Calculated properties

* SrMo2O2(P2O7)2 [P21/c], (001)-oriented surface, O termination above O, P and O: r2SCAN+U calculated forbidden gap width at the crystal surface 2.32 eV
* LaP5 [P21/m], (010)-oriented surface, P termination above half a plane of P, half a plane of P, P and La2P2: r2SCAN meta-GGA calculated forbidden gap width at the crystal surface 0.21 eV
* SrMo3O6(PO4)2 [P21/m], (10-1)-oriented surface, O termination above MoO3: r2SCAN+U calculated forbidden gap width at the crystal surface 0.98 eV
* cavoite (CaV3O7), (110)-oriented surface, O termination above V: r2SCAN+U calculated forbidden gap width at the crystal surface 1.21 eV
* BaZnCl4 [Pbcn], (010)-oriented surface, 2 Cl termination above Ba: r2SCAN+rVV10 calculated forbidden gap width at the crystal surface 5.37 eV
* HgP2 [Pna21], (110)-oriented surface, Hg termination above HgP2: r2SCAN meta-GGA calculated forbidden gap width at the crystal surface 1.45 eV
* Ag2CdSnS4 [Pc], (010) surface, ending in AgCdS2 over SnS: r2SCAN+rVV10 calculated forbidden gap width at the crystal surface 0.89 eV
* C2H20CuLi2N6O22P6 [P-1], (10-1)-oriented surface, O (out of HNO2) termination above O (out of HP2O3), H (out of HO), H, O (out of HO), H, HP2O2 (out of HP2O3), HNO (out of HNO2) and O: r2SCAN+rVV10 calculated forbidden gap width at the crystal surface 1.07 eV
* Bi2Sn3Te6 [R-3m], (0001)-oriented surface, Te termination above Bi: r2SCAN+rVV10 calculated forbidden gap width at the crystal surface 0.46 eV
* C18H20N4NiO6 [P-1], (-111)-oriented surface, 2 H termination above 2 H and HO: r2SCAN+rVV10 calculated forbidden gap width at the crystal surface 3.11 eV
* LaCrTeO6 [P-31c], (10-12)-oriented surface, 2 O termination above 2 O and CrTe: r2SCAN+U calculated forbidden gap width at the crystal surface 1.03 eV
* La2PtO2 [I4/mmm], (103)-oriented surface, O termination above La: r2SCAN meta-GGA calculated forbidden gap width at the crystal surface 1.08 eV
* Fe2O(SO4)2 [C2/m], (11-1)-oriented surface, O (out of OS) termination above O, S (out of OS) and O: r2SCAN+U calculated forbidden gap width at the crystal surface 2.27 eV
* BaTeO3 [P21/m], (011) surface, ending in Te over O: r2SCAN meta-GGA calculated forbidden gap width at the crystal surface 2.97 eV
* BiZn2VO6 [P-1], (001)-oriented surface, O (out of VO2) termination above VO (out of VO2) and O: r2SCAN meta-GGA calculated forbidden gap width at the crystal surface 3.02 eV
* BiTaO4 [Pnc2], (100)-oriented surface, half a plane of Bi termination above O: r2SCAN meta-GGA calculated forbidden gap width at the crystal surface 3.53 eV
* CaCoTe2O8 [Cmmm], (010)-oriented surface, 2 O termination above CaCoTe2O4: r2SCAN+U calculated forbidden gap width at the crystal surface 1.23 eV
* CoP2 [P21/c], (100)-oriented surface, P termination above Co: r2SCAN meta-GGA calculated forbidden gap width at the crystal surface 0.06 eV
* Ca2BN2F [Pnma], (100)-oriented surface, Ca termination above F: r2SCAN meta-GGA calculated forbidden gap width at the crystal surface 1.80 eV
* Ba3Bi2Se6 [C2/m], (001) surface, ending in half a plane of Se over Bi: r2SCAN+rVV10 calculated forbidden gap width at the crystal surface 0.93 eV
* Sc2S3 [R-3], (11-26)-oriented surface, 2 S termination above ScS: r2SCAN meta-GGA calculated forbidden gap width at the crystal surface 1.79 eV
* monoclinic CsSnCl3 [P21/c], (001)-oriented surface, Cl termination above Sn: r2SCAN+rVV10 calculated forbidden gap width at the crystal surface 3.17 eV
* CaGa4O7 [C2/c], (110)-oriented surface, O termination above Ga and O: r2SCAN meta-GGA calculated forbidden gap width at the crystal surface 2.62 eV
* inverse spinel NiGa2O4 [Imma], (011)-oriented surface, half a plane of Ni2Ga termination above O: r2SCAN+U calculated forbidden gap width at the crystal surface 2.05 eV
* scheelite-type BaMoO4 [I41/a], (110) surface, ending in O over O: r2SCAN meta-GGA calculated forbidden gap width at the crystal surface 4.03 eV
* B1 PbS, (210)-oriented surface, half a plane of PbS termination above PbS: r2SCAN+rVV10 calculated forbidden gap width at the crystal surface 0.58 eV
* Rb4Zr6CCl18 [C2/m], (010)-oriented surface, Cl termination above 2 Cl: r2SCAN+rVV10 calculated forbidden gap width at the crystal surface 1.39 eV
* CuTi(PO4)2 [P21/m], (011) surface, ending in half a plane of O over Cu, half a plane of O and P: r2SCAN meta-GGA calculated forbidden gap width at the crystal surface 1.31 eV
* alpha-ZnP2O6, (110)-oriented surface, O termination above ZnO: r2SCAN meta-GGA calculated forbidden gap width at the crystal surface 5.22 eV
* RbV3O8 [P21/m], (010)-oriented surface, O (out of VO) termination above V (out of VO), O, O, RbVO2, O, O and VO: r2SCAN meta-GGA calculated forbidden gap width at the crystal surface 2.31 eV
* Sr3(BO3)As [P63/mmc], (0001)-oriented surface, half a plane of As termination above Sr: r2SCAN meta-GGA calculated forbidden gap width at the crystal surface 0.14 eV
* β-SiB3, (010)-oriented surface, half a plane of Si termination above Si: r2SCAN meta-GGA calculated forbidden gap width at the crystal surface 0.56 eV